crystal & case & theory & result \\
\hline
gas-phase ligand exchange between Ni(CH2CHCH2)Cp and GeH$_4$ to form NiHCp and GeH$_3$CH$_2$CHCH$_2$ & - & ωB97X-D3(BJ) & ΔS‡(298 K, 1 bar) from separated reactants on the triplet surface -139.5 J/(mol K); zero-point energy contribution to the activation enthalpy relative to the separated reactants on the triplet pathway 2.8 kJ/mol \\
gas-phase reaction of the precursor Rh(hfac)(CO)$_2$ with the co-reactant CH$_3$CH$_2$I, giving Rh(C$_2$H$_5$)(hfac)I(CO)$_2$ by oxidative addition & hfac: hexafluoroacetylacetonate & ωB97X-D3(BJ) & entropy of activation at 298 K and 1 bar (singlet pathway, from separated reactants) -170.3 J/(mol K); ΔZPE‡ (singlet, relative to separated reactants) -4.3 kJ/mol \\
gas-phase formation of BHBr$_2$ and GeH$_3$Br from BBr$_3$ and GeH$_4$ via ligand exchange & - & ωB97X-D3(BJ) & entropy of activation at 298 K and 1 bar (singlet pathway, from separated reactants) -140.0 J/(mol K); ΔZPE‡ (singlet, relative to separated reactants) 10.0 kJ/mol \\
the gas-phase oxidative addition Rh(CH2CHCH2)(CO) + CH3OH → RhH(CH2CHCH2)(CH3O)(CO) & - & ωB97X-D3(BJ) & entropy of activation at 298 K and 1 bar (singlet pathway, from separated reactants) -171.6 J/(mol K); ΔZPE‡ (singlet, relative to separated reactants) -6.4 kJ/mol \\